## amorphous SiO2 with 4.1 OH per nm², RuO4 adsorbed on a full inhibitor layer of (dimethylamino)trimethylsilane (bound by SiMe3(NMe2) + H* → SiC3H9* + C2H7N; 2.8 per nm²), less one molecule per cell,, 1.45 nm² cell
r2SCAN+rVV10 results
remark: not checked against measurements; one patch of a glass that a learned potential made; the slab has a lower form
E_ads of the molecule (negative = bound): -0.49 eV

## amorphous Si3N4 with 4.3 NH2 and 4.3 NH per nm², (cyclopentadienyl)tris(dimethylamido)hafnium adsorbed on a full inhibitor layer of butyltrihydroxysilane (bound by Si(nBu)(OH)3 + NH2* → SiC4H11O3* + NH3; 3.4 per nm²), less one molecule per cell,, 1.16 nm² cell
rev-vdW-DF2//r2SCAN+rVV10 results
remark: not checked against measurements; one patch of a glass that a learned potential made; the reference layer relaxed to a lower form; the slab has a lower form
E_ads of the molecule (negative = bound): -1.12 eV